Formula & Symmetry & Theory & Remark & Excess enthalpy over a mechanical mixture of Immm CsO and Immm RbO [meV per atom] \\
\hline
ordered Cs$_{0.5}$Rb$_{0.5}$O & Imm2 & revPBE & doubtful: it includes the strain energy of another functional's geometry & 3.832 \\